First-principles data

Task: estimate the r2SCAN meta-GGA result for La₅Rh₂Ge in I4/mcm, no. 140 (remark: elastically unstable).
Answer: density 7.38 g/cm³

Task: estimate the r2SCAN+U result for Sr₇CaCo₄Fe₄O₂₄ in R3m, no. 160.
Answer: density 5.54 g/cm³

Task: estimate the r2SCAN+U result for MnZrTaO6 in P42nm.
Answer: density 6.63 g/cm³

In the lab, Y4Si2O7S3 (phase not stated) shows a density of 4.451 g/cm³ (100 K, from X-ray cell).
Q: What does r2SCAN meta-GGA give for Y₄Si₂O₇S₃ in I4₁/amd, no. 141?
A: The density is 4.43 g/cm³.

Q: What does r2SCAN meta-GGA give for Fe₅Al in Cmmm, no. 65?
A: The density is 7.02 g/cm³.

Experimentally, RbTlF4 (Pca21) has a density of 5.77 g/cm³ (measured density).
Q: What does r2SCAN meta-GGA give for RbTlF4 in Pbcm?
A: The density is 5.58 g/cm³.

In the lab, EuSO4 (Pnma) shows a density of 5.409 g/cm³ (BaSO4 type, X-ray diffraction).
Task: estimate the r2SCAN meta-GGA result for barite-type EuSO₄.
Answer: density 5.36 g/cm³

Task: estimate the r2SCAN meta-GGA result for Sc₈InGa₂ in Immm, no. 71.
Answer: density 4.18 g/cm³

Q: What does r2SCAN+U give for Pb₂Mn₂O₅ in Pnma, no. 62?
A: The density is 8.33 g/cm³.

Task: estimate the r2SCAN meta-GGA result for HfNiPtGa in F4̄3m, no. 216.
Answer: density 13.7 g/cm³

Q: What does r2SCAN meta-GGA give for Ca₄RuZn in C2/c, no. 15?
A: The density is 3.09 g/cm³.

Q: What does r2SCAN meta-GGA give for La₂MgSiO₆ in R3̄, no. 148?
A: The density is 6.40 g/cm³.

Q: What does r2SCAN meta-GGA give for CaCuScTeS2 in Cmcm (remark: elastically unstable)?
A: The density is 4.16 g/cm³.

Task: estimate the r2SCAN meta-GGA result for Sc₂CoAs₂ in P6₃/mmc, no. 194.
Answer: density 5.66 g/cm³

Q: What does r2SCAN meta-GGA give for Heusler Pd₂TiSn (remark: elastically unstable)?
A: The density is 9.53 g/cm³.

Q: What does r2SCAN+rVV10 give for C5H7O2Tl in Iba2?
A: The density is 3.40 g/cm³.